First-principles data

formula	space group	case	method	remark	result
Ge4SSe3	-	gallium-for-germanium substitution (site 3 of 4) in a sheet, 1/16 substitution	DFT-HSE06	doubtful	total spin magnetic moment of the cell 1 μ_B
thoreaulite (O6SnTa2)	-	-	DFT-HSE06	-	calculated bandgap 3.1 eV
S3Sr2Zn	Pnma	phosphorus-for-sulfur substitution (site 2 of 3), 1/24 substitution	DD-r2SCANH	-	calculated E_LUMO − E_HOMO 1.955 eV; total spin magnetic moment of the cell 1 μ_B; maximum atom-resolved spin moment 0.441 μ_B
Pd2Cu7Al3	Imm2	-	PET-OMat-S (machine-learned potential)	-	mean atomic volume 13 Å3/atom